According to HSE06+D3(BJ), an S vacancy with added 2 F near the interface of amorphous HfO2 on monolayer MoS2 (1.5 Å into the monolayer MoS2 from interface 1) (remark: one site in one model; the defect moves or rebonds away from this site) has a net spin magnetic moment in charge state +2 of 0.00 μ_B. According to HSE06, B on Si's site next to Be on Si's site in 4H-SiC (space group P63mc) (4H polytype, charge 0, spin 1/2, on the hexagonal site of Si and the hexagonal site of Si, about C1 symmetry, nucleus: B with 4 C at 1.60 to 1.91 Å, part of the defect, 3.54 Å from the atom with the most spin) (remark: the cell is far too small for this state) has a ¹¹B quadrupolar coupling constant C_Q of 1.76 MHz, a η_Q of 0.21, a N↑ − N↓ in the atom's Voronoi cell of 0.002 electrons and a p contribution to the site's PAW-sphere spin magnetisation of 0.002 electrons. According to harmonic transition-state theory on rev-vdW-DF2, the reaction HI* → H* + I* on Ru(0001) precovered with 3.1 Me-amd per nm² (1.59 nm² cell, Me-amd: N,N'-dimethylacetamidinate) (remark: this method missed its lab check on clean surfaces' barriers; any barrier to entering the layer is left out; the saddle is mainly another motion than the bond's breaking) has a log10 of the reactive sticking probability at 300 °C, assuming no blocking by the layer of -1.8. At the r2SCAN on rescaled PBEsol geometries level, a free-standing 0.52 nm thick (100) film of Ni (space group Fm-3m, #225) (3 atomic layers) (remark: not checked against measurements) shows an excess energy with respect to bulk at 0 K of 0.645 eV/atom and an excess energy per unit nominal surface area at 0 K of 2.56 J m⁻².